{"formula": "Al/Co-terminated CoAl(110) with one Al atom 4.1 Å below the surface replaced by Ni", "xc": "r2SCAN+rVV10 on rescaled rev-vdW-DF2 geometries", "remark": "the same calculation in rev-vdW-DF2 missed its lab check on pure metals; the slab may have a lower magnetic state", "substitutional defect formation energy E_f (μ_Ni from ferromagnetic bulk Ni, μ_Al from bulk Al) [eV]": 2.08}
{"formula": "single boron solute atom on a substitutional site 5.2 Å below the (110) surface of rhodium", "case": "off-site relaxation of B", "xc": "BEEF-vdW on rescaled rev-vdW-DF2 geometries", "remark": "the same calculation in rev-vdW-DF2 missed its lab check on pure metals", "substitution energy of B for Rh (B referenced to gas-phase BH₃ minus 3/2 H₂, Rh to solid Rh) [eV]": 0.05}
{"formula": "F in place of one Cu atom in the top plane of the Cu(100) surface", "case": "F relaxes off the site", "xc": "r2SCAN+rVV10 on rescaled rev-vdW-DF2 geometries", "remark": "the same calculation in rev-vdW-DF2 missed its lab check on pure metals", "formation energy of substitutional F on the Cu site relative to HF(g) − 1/2 H₂(g) and Cu(s) [eV]": -0.25, "impurity segregation energy, E(this site) − E(same site type 5.4 Å deep) [eV]": -2.13}
{"formula": "Pd_Mo in MoSi₂(112) (tetragonal, Si-terminated, site depth 3.1 Å)", "xc": "BEEF-vdW on rescaled rev-vdW-DF2 geometries", "remark": "the same calculation in rev-vdW-DF2 missed its lab check on pure metals", "substitutional energy of Pd at the Mo site (μ_Pd and μ_Mo from the pure solids) [eV]": 1.33, "impurity segregation energy, E(this site) − E(same site type 5.0 Å deep) [eV]": -0.49}
{"formula": "W in place of one Ir atom 3.8 Å below the Ir(100) surface", "xc": "RPBE on rescaled rev-vdW-DF2 geometries", "remark": "the same calculation in rev-vdW-DF2 missed its lab check on pure metals; the real surface reconstructs, unlike this one", "substitutional energy of W at the Ir site (μ_W and μ_Ir from the pure solids) [eV]": -0.92}
{"formula": "Ag in place of one Si atom in the top plane of the Ni/Si-terminated NiSi(111) surface", "case": "axes b < a < c", "xc": "BEEF-vdW on rescaled rev-vdW-DF2 geometries", "remark": "the same calculation in rev-vdW-DF2 missed its lab check on pure metals", "substitutional energy of Ag at the Si site (μ_Ag and μ_Si from the pure solids) [eV]": 0.59, "impurity segregation energy, E(this site) − E(same site type 4.9 Å deep) [eV]": -1.25}
{"formula": "substitutional S on one Si site 0.6 Å below the Si-terminated C54-TiSi₂(111) surface", "case": "a < b < c setting", "xc": "BEEF-vdW on rescaled rev-vdW-DF2 geometries", "remark": "the same calculation in rev-vdW-DF2 missed its lab check on pure metals; the clean surface is partly reconstructed", "E_sub (S from H₂S(g) − H₂(g), Si to Si(s)) [eV]": -1.09, "impurity segregation energy, E(this site) − E(same site type 4.4 Å deep) [eV]": -1.35}
{"formula": "Al/Rh-terminated (110) face of RhAl with one gallium atom substituted at a top-layer aluminum site", "xc": "RPBE on rescaled rev-vdW-DF2 geometries", "remark": "the same calculation in rev-vdW-DF2 missed its lab check on pure metals", "substitution energy of Ga for Al (Ga referenced to gas-phase GaH₃ minus 3/2 H₂, Al to solid Al) [eV]": -0.89, "impurity segregation energy, E(this site) − E(same site type 4.3 Å deep) [eV]": -0.59}